Calculated properties

Compound	Symmetry	Case	Functional	Result
Al₃B₅N₈	No. 38	-	PBEsol+D3(BJ)	average electron effective mass 0.51 m0
Fe₂CoPt	No. 25	-	PBE	N(E) within ~0.4 eV of E_F 0.693 states/eV per atom; spin polarization near E_F -53.05 %; largest local spin magnetic moment μ_spin 2.883 μB
Sn₄ZnSe₅	No. 139	-	LDA	E_f -0.35 eV/atom
Hf₂ZrTiO₈	No. 111	-	HSEsol	computed band gap 5.03 eV
sodium peroxide	No. 71	-3.6% (010) biaxial strain, out-of-plane dimension fixed	PET-MAD-S 1.6+D3(BJ) (machine-learned potential)	energy relative to the unstrained structure 14.47 meV atom⁻¹; avg. in-plane stress (+ = tension) -5.543 GPa
rock-salt hafnium carbide	No. 225	biaxial ε_∥ = -1.6%, (001) plane	PBE	computed band gap 0.00 eV
Sn2GeSi	R3m	-	LDA	V/N 27.1 Å³/atom
MnFe₂Ni₉	No. 164	+1.5% (0001) biaxial strain, out-of-plane dimension fixed	WC	net magnetization 1.21 μB per atom